DFT results

HSE06 ΔSCF on r2SCAN+rVV10 geometries run on α-cristobalite SiO2(101) with 4.9 Q³ silanols/nm², Mo atom (in C2H5Cl3Mo; bonded to C and 3 Cl, and to O of the surface) of the adsorbed product of the step O-MoCl4* + BEt3 → O-MoEtCl3* + BEt2Cl (earlier: MoCl5 binds at O-H and loses Cl as HCl), θ = 0.61 nm⁻² (remark: not checked against measurements; the product may have lower forms; about the mean of a spin-split line; functionals disagree widely; less sure for a transition metal in a compound) finished: core-level Mo 3d5/2 binding-energy shift (relative to Mo bonded to 6 C in gaseous hexacarbonylmolybdenum) = 3.47 eV
HSE06 run on oxygen vacancy in amorphous In–Ga–O (In:Ga = 2:1), simulation cell of 180 atoms, sample ID 8 (remark: a learned potential made the glass; not checked against measurements; the RPA puts such levels lower in energy) finished: transition level below conduction band (+2/0, between each charge's most stable site) = -0.61 eV
r2SCAN+rVV10 run on freestanding (111)-oriented Hf0.5Zr0.5O2 thin film 3 cation layers thick, cut from the ferroelectric orthorhombic Pca2_1 phase, polarization along c, alternating Hf and Zr planes, 1×2 supercell, 1 O²⁻ moved from the negative to the positive surface per 91 Å² cell (remark: not checked against measurements) finished: change from the bulk in the spacing between cation layers 1 and 2 (counted from the polarization's positive face) = 2.1 %, change from the bulk in the spacing between cation layers 2 and 3 (counted from the polarization's positive face) = -0.4 %
PBEsol run on Sc-doped wurtzite AlN with Sc on 4.17% of cation sites, unstressed single-domain crystal, disorder represented by a single Al46Sc2N48 quasirandom cell finished: piezoelectric constant e33 = 1.68 C/m², piezoelectric constant e31 = -0.66 C/m², piezoelectric constant e15 = -0.34 C/m², piezoelectric constant e31,f of a clamped film = -1.23 C/m²
HSE06 run on 4H-silicon carbide in P6_3mc, #186, Vac_Si-Vac_C complex, 4H polytype, charge -3, spin 1/2, on the hexagonal site of C and the quasi-cubic site of Si, about Cs symmetry, nucleus: Si with 4 C at 1.88 Å, 3.06 Å from the atom with the most spin, mean of 2 alike (remark: the isotropic part lacks core polarization) finished: principal ²⁹Si hyperfine value (smallest in size) = -22.4 MHz, principal ²⁹Si hyperfine value (middle in size) = -23.1 MHz, principal ²⁹Si hyperfine value (largest in size) = -29.3 MHz
HSE06 on r2SCAN+rVV10 geometries run on a free-standing (001) film of 6 cation layers cut from tetragonal (P42/nmc) ZrO2, indexed on a 3.6 × 3.6 × 5.2 Å cell, with 4 H2O taken up on each face per 26 Å² cell (remark: the same calculation in r2SCAN+rVV10 missed its lab check; it may have no barrier to the lower form; only metastable) finished: surface energy (mean of both faces, relative to the crystal and free H2O at 0 K) = -0.49 J/m2, energy change from the bare film (per H2O taken up, negative if favorable) = -0.712 eV
PBEsol run on Ca-doped antipolar orthorhombic Pbca HfO2 with 3.12% Ca on the cation sites and 1.56% charge-compensating O vacancies on the O sites, epitaxially strained to the (001) plane of the polar phase at +1% biaxial strain, in its own lowest-energy orientation, single Hf31CaO63 SQS (remark: not checked against measurements) finished: shortest edge of the pseudocubic cell = 4.967 Å, middle edge of the pseudocubic cell = 5.071 Å, longest edge of the pseudocubic cell = 5.285 Å
r2SCAN+rVV10 run on polar Pca2₁ Hf0.5Zr0.5O2 containing Sr on 3.12% of cation sites together with compensating O-site vacancies on 1.56% of O sites, coherently strained (111) film, -1% biaxial, disorder represented by one Zr16Hf15SrO63 quasirandom cell, single ferroelectric domain, 1-axis long, 3-axis parallel to the fluorite-referenced polarization (remark: not checked against measurements) finished: elastic constant C11 = 398 GPa, elastic constant C22 = 382 GPa, elastic constant C33 = 373 GPa, elastic constant C23 = 126 GPa, elastic constant C13 = 124 GPa, elastic constant C12 = 158 GPa
HSE06 run on complex of fluorine with a Ge dangling bond (back-bonded to 2 Ge + 1 O) in the near-interface region of Al2O3 on Ge(001), in the germanium layer, 0.2 Å away from interface 2 with Al2O3, bottom (001) face (remark: one site in one model) finished: net spin moment (charge state 0) = 0.00 μB, length of the F atom's shortest bond, to Ge (charge state 0) = 1.718 Å, intrinsic atomic orbital (IAO) charge of the F atom (charge state 0) = -0.46 e
r2SCAN on r2SCAN+rVV10 geometries run on AlN(0001) with 75% NH2 and 25% NH3 on the top-layer Al sites, surface N atom (bonded to 3 H and Al; accepting an H bond from N, donating an H bond to F, donating 2 H bonds to N; level with the adsorbate-free surface's top heavy atom) beside reacted HF (split into F (on Al) and H (on N)), θ = 1.00 nm⁻² (remark: the slab has an unscreened polarization field; other products may be lower) finished: Bader charge of N (ground state) = -1.52 e, Bader charge of N (with the core hole, counting its charge) = -1.42 e
PBE0-D3(BJ) run on gaseous CH3CHCCCH2 finished: shortest C-H distance = 1.080 Å, longest C-H distance = 1.09 Å, shortest C-C distance = 1.260 Å, longest C-C distance = 1.49 Å
HSE06-D3(BJ)//r2SCAN+rVV10 run on otherwise H-passivated Ge(110) surface, reaction Si4H10(g) → Si2H5* + Si2H5* (dissociative adsorption) at two bonded surface atoms (bare Ge and bare Ge), surface supercell of 1.36 nm² (remark: not checked against measurements) finished: adsorption energy before reaction (negative if bound) = -0.91 eV, reaction energy (from the separated reactants to the product) = -2.42 eV